First-principles data

At the r2SCAN meta-GGA level, interstitial O at the (011) twin boundary of C54-TiSi2 (0.88 solute atoms per nm², with a the shortest axis and c the longest) (remark: not checked against measurements) shows a segregation energy relative to the equivalent site in bulk TiSi2 (negative if bound), most stable site of -0.79 eV.